Calculated properties

Q: What does r²SCAN give for GeSi3O8 in P3221?
A: The κ_L along the highest-κ direction at 300 K (r2SCAN, BTE) is 7.90 W/(m K).

Q: What does r2SCAN+rVV10 give for Ca2Ga2SeS4 in P-3m1?
A: The κ_L along the highest-κ direction at 300 K (r2SCAN, BTE) is 10.65 W/(m K).

Q: What does r2SCAN+rVV10 give for BaCdAsF in P4/nmm?
A: The κ_L along the highest-κ direction at 300 K (r2SCAN, BTE) is 4.10 W/(m K) and the increase in lattice thermal conductivity on isotopic purification at 300 K (dispersion-corrected r2SCAN) is 0.44 %.

Q: What does r²SCAN give for Ti5Al2CN2 in R3m (temperature: 300) (remark: without scattering by electrons; metallic, and in good metals electrons carry most of the heat; the lattice part leaves out scattering by electrons, so may be too high)?
A: The κ_L along the highest-κ direction at 300 K (r2SCAN, BTE) is 38.69 W/(m K), the κ_L (avg., isotopically pure, 300 K, r2SCAN-BTE) is 33.28 W/(m K), the phononic thermal conductivity κ_ph parallel to the crystallographic a axis at 300 K from the BTE at the r2SCAN level is 38.69 W/(m K), the lattice thermal conductivity along the b axis at 300 K (BTE, r2SCAN) is 38.69 W/(m K) and the r2SCAN BTE lattice thermal conductivity along c at 300 K is 15.05 W/(m K).

Task: estimate the r²SCAN result for Cd3MnTe4 in I-42m (temperature: 300, grain: 50) (remark: without scattering by spins).
Answer: κ_L along the highest-κ direction at 300 K (r2SCAN, BTE) 4.86 W/(m K), κ_L (avg., isotopically pure, 300 K, r2SCAN-BTE) 4.82 W/(m K), phononic thermal conductivity κ_ph parallel to the crystallographic a axis at 300 K from the BTE at the r2SCAN level 4.86 W/(m K), lattice thermal conductivity along the b axis at 300 K (BTE, r2SCAN) 4.86 W/(m K) and r2SCAN BTE lattice thermal conductivity along c at 300 K 4.61 W/(m K)

Task: estimate the r2SCAN+rVV10 result for AgIn3P2Te2 in P-4m2.
Answer: κ_L along the highest-κ direction at 300 K (r2SCAN, BTE) 2.46 W/(m K)

Task: estimate the r²SCAN result for Na3NbO4 in C2/m.
Answer: κ_L along the highest-κ direction at 300 K (r2SCAN, BTE) 2.27 W/(m K)

Q: What does r²SCAN give for Cu3PS4 in Pmn21?
A: The κ_L along the highest-κ direction at 300 K (r2SCAN, BTE) is 5.73 W/(m K).